compound	case	theory	remark	result
N(O) substitutional point defect at the 180° domain wall with (010) wall plane in FE orthorhombic Pca2_1 ZrO2	DW type: tetragonal pattern conserved with no polar-layer offset, charge: -1, defect position in nonpolar parent cell: (0.25, 0.75, 0.25), site: 3-fold O, DW area per defect: 54 Å², DW motion: O stays in its cation tetrahedron	r2SCAN on r2SCAN+rVV10 geometries	not checked against measurements	barrier for the same area of wall without the defect 0.056 eV
hydroxylated rutile SnO2(110) slab, 4.7 terminal OH and 4.7 μ-OH per nm²	C atom (in C2H5O; bonded to 3 H and C) of the adsorbed product of the step OH* + EtOH → OEt* + H2O, coverage = 0.78/nm2	r2SCAN+rVV10	the product may have lower forms	bond length C-H 1.09 Å; bond length C-C 1.51 Å; height above the adsorbate-free surface's top heavy atom 1.8 Å
bare, unpassivated (10-10) GaN	Cl atom (bonded to N of the surface) of reacted Cl2 (split into Cl (on N) and Cl (on Ga)), coverage = 1.01/nm2	r2SCAN on r2SCAN+rVV10 geometries	other products may be lower	Bader charge of Cl (ground state) -0.06 e
In atom dissolved interstitially in amorphous MoN	initially placed in the largest voids and relaxed, averaged over sites	r2SCAN	this method missed its lab check; a learned potential made the glass; some hops end in hardly any well; other atoms move most in some hops; single hops understate the barrier to diffusion	barrier of the easiest single hop 1.78 eV; solution energy at the easiest hop's saddle (against bulk In) 3.18 eV
180°-twisted heterobilayer of MgCl2 atop PtSe2 with the stacking sequence AbC BaC	stacking written from the bottom layer up, anion sites capitalized, lattice mismatch fully accommodated by strain	optB86b-vdW	not checked against measurements	electrostatic potential step (vacuum above minus below) 168.8 mV; interlayer shear mode of rigid layers 17.2 cm-1; interlayer breathing mode of rigid layers 34.6 cm-1
freestanding Hf0.5Zr0.5O2 membrane with (-111) faces and 6 cation layers, derived from the monoclinic P21/c polymorph	Hf and Zr in alternate planes, bare, doped with 1 N for O and 1 F for O per 44 Å² cell, dopants in the outermost cation layer	r2SCAN+rVV10	not checked against measurements	mean number of cations bound to N 4; mean bond length of N 2.120 Å; mean Bader charge of N -1.69 e; mean number of cations bound to F 2; mean bond length of F 2.170 Å; mean Bader charge of F -0.78 e
the aqueous cleavage of the Zr-O bond of Zr(OH)3-OZr(OH)3 (a cluster model of ZrO2) by F⁻	2 further explicit waters, etchant at 1 mol/L, a path on which the metal first binds the new group	r2SCAN-D4/SMD//B3LYP-D4	this method missed its lab check; the change with temperature is unreliable; the metal has fewer neighbors than in many solids, so may react far more easily than its film; the metal may hold too few waters; ωB97M-V's barriers on metals are below measured ones; forms with a further bridge, which can be much lower, were left out	log10 of the Eyring rate per bond in s⁻¹ (80 °C, 1 mol/L of etchant) 5.4
Ge(100)-(2×1), with one OH and one H on each dimer, and every OH on the same side of the row	recoil ejection of GeH from the surface, kick along the outward normal to the group GeH as a whole, which has 3 Ge-Ge bonds to the surface and whose Ge lies 2.12 Å below the highest atom, 1.28 nm² cell at 0 K	r2SCAN	-	mean length of its Ge-Ge bonds to the surface (before the kick) 2.46 Å; Ge-H bond length within the group (before the kick) 1.54 Å; total Bader charge of the group (before the kick) 0.02 e